hexagonal lanthanum oxide [P-3m1], Si–Ge complex (Si_La–Ge_La), charge 0, C1 but nearly Cs symmetry
functional: RPBE at r2SCAN's lattice
⟨d(Si–O)⟩ over 4 O neighbors of the defect Si: 1.670 Å

Hf–O bond cleavage in Hf(OH)3-OHf(OH)3 (a cluster model of HfO2) by HF2⁻ in aqueous solution, no further explicit waters, etchant at 1 mol/L, a path on which the metal first binds the new group
functional: ωB97M-V/C-PCM//B3LYP-D4
remark: this method missed its lab check; the change with temperature is unreliable; a lower path may exist; the metal has fewer neighbors than in many solids, so may react far more easily than its film; the metal may hold too few waters; with so few waters the barrier may be far off; ωB97M-V's barriers on metals are below measured ones; forms with a further bridge, which can be much lower, were left out
lg(k/s⁻¹) per bond from Eyring theory at 80 °C and c(etchant) = 1 mol/L: 1.3

InP (indium phosphide) [F-43m], ordered alloy with Mn substituting for 1 of 8 In atoms, neutral In7MnP8 cell of symmetry F-43m, in tension along [111], other stresses relaxed
functional: DFT-r2SCAN
[1-10] lateral strain at a longitudinal tensile strain of 15%: -2.6 %
[1-10] lateral strain at a longitudinal tensile strain of 17.5%: -2.7 %
[1-10] lateral strain at a longitudinal tensile strain of 20%: -2.6 %
[1-10] lateral strain at a longitudinal tensile strain of 22.5%: -2.4 %

non-crystalline In–Ga–Zn oxide with [In]:[Ga]:[Zn] = 3:2:1, H atom (neighbours Ga at 1.67 Å (which has 4 O), In at 2.05 Å (5 O); nearest O at 2.52 and 2.63 Å) at an O vacancy holding one H (charge +1; as H on metal; the missing O was bonded to 1 In, 1 Ga and 1 Zn; nearest metals Ga at 1.7 Å, In at 2.0 Å, Zn at 3.2 Å, Ga at 3.2 Å and In at 3.7 Å)
functional: LAK on r2SCAN geometries
remark: such values missed their lab check, which had only other elements; a learned potential made the glass; includes a lasting rearrangement of the glass
²H quadrupolar coupling constant (C_Q): 0.057 MHz
EFG asymmetry parameter η: 0.41

iridium interstitial in amorphous Ga2O3, charge +2, Fermi level at mid-gap, mean over cells' lowest sites
functional: PBEsol on r2SCAN geometries
remark: not checked against measurements; a learned potential made the glass; charge or spin leaves the guest in some cells; the glass settled further in some cells
insertion energy relative to bulk Ir: 1.38 eV
solution energy relative to a free Ir atom: -6.99 eV

CuBr surface with (110) orientation, reaction Cu* + Br* + Hhfac(g) → Cu vacancy + Cu(hfac)(g) + HBr(g) at a top Cu atom (originally bonded to 3 Br), 1.78 nm² cell
functional: ωB97M-V//r2SCAN+rVV10
remark: r2SCAN+rVV10 missed its lab check on which materials etch; the whole slab distorted, so it may not be the real surface
overall reaction energy per removed atom: 3.15 eV

wet chemical oxidation of the Si-Sn bond in SiGeSn (cluster model SiH2(OH)-SnH3) by aqueous H2O2, 3 further explicit waters, etchant at 1 mol/L, multistep oxidation
functional: ωB97M-V/SMD//B3LYP-D4
remark: this method missed its lab check; the change with temperature is unreliable
lg(k/s⁻¹) per bond from Eyring theory at 80 °C and c(etchant) = 1 mol/L: 0.1

gaseous AsCl2(NHtBu), name: (tert-butylamino)dichloroarsine
functional: CCSD(T)//ωB97X-D3(BJ)
remark: not checked against measurements
vertical ionization energy: 9.39 eV
EA_ad: 1.32 eV
vertical detachment energy of the anion: 2.96 eV